First-principles data

Compound; Space group; Case; Functional; Remark; Result
Pb4SnSe2Te3; No. 160; -; DFT (LDA); doubtful: it includes the strain energy of another functional's geometry; E_f -0.4 eV atom⁻¹
Ti2V4MoWSi4; No. 8; -; DFT-r2SCAN; -; computed energy gap 0.0 eV
TiW2Al5; No. 123; [110] axis strained uniaxially by +1%; PBEsol+DMFT; -; computed energy gap 0.0 eV
Ru7RhNi2; No. 156; -; DFT-r2SCAN; -; V/N 13 Å^3/atom
LaCeCu2Sn2; No. 187; -; DFT-PBEsol; -; "calculated density 7.708 g/cm³; mean nearest-neighbor separation 2.808 angstrom; unit-cell parameter a 4.530 angstrom; lattice parameter c 15.60 angstrom; mean distance d_avg of the 3 nearest atoms from the Sn site 2.627 angstrom"
Mg3S2Se; No. 44; -; DFT-r2SCAN; -; V/N 24 Å^3/atom
Mg2Cd5S7; No. 160; -; DFT-PBEsol; -; reciprocal of the direction-averaged inverse hole effective mass 0.445 m_e
Ca6Cd2N; No. 225; biaxially strained by +1% in the (111) plane; BEEF-vdW; -; "near-Fermi-level density of states (DOS, window half-width ≈ 0.2 eV) 0.808 states/eV per atom; E_strain 1.079 meV atom⁻¹; mean in-plane stress σ∥ (positive = tensile) 0.628 GPa"
CsZnP; No. 187; [1-100] axis strained uniaxially by -0.8%; DFT-PBEsol; -; "reciprocal of the direction-averaged inverse hole effective mass 0.261 m_e; E_strain 0.538 meV atom⁻¹; σ (uniaxial, tension positive) -0.725 GPa"
YMnFeGe2; No. 119; biaxially strained by -0.75% in the (001) plane; DFT (LDA); -; V/N 15 Å^3/atom
In2CoNiSb2; R3m; -; vdW-DF-cx; -; near-Fermi-level density of states (DOS, window half-width ≈ 0.2 eV) 0.381 states/eV per atom
WMoRu5Ag; No. 38; biaxially strained by +1.6% in the (001) plane; DFT-PBEsol; -; V/N 14 Å^3/atom
Zr5VC6; No. 12; -; OFR2; -; "reflectance at 589 nm 47.20 %; n(589 nm) 3.873; extinction coefficient κ (λ = 589 nm) 2.365; n(193 nm) 1.856; extinction coefficient κ (λ = 193 nm) 2.111"
CuHgAlTe3; No. 8; -; DFT-PBEsol; -; "VRH shear modulus G 20.68 GPa; Hill Young's modulus EH 54.70 GPa; polycrystalline Poisson's ratio ν (Hill average) 0.323; polycrystalline longitudinal elastic wave velocity vl 3.513 km s⁻¹; transverse wave speed cT in a polycrystalline solid 1.798 km s⁻¹"
Y3Ni4Si4; No. 71; -; DFT-PBE; -; largest local magnetic moment (spin contribution) 0.000 μB
In2GaPSb2; No. 119; -; DFT-PBEsol; -; bulk elastic modulus 52 GPa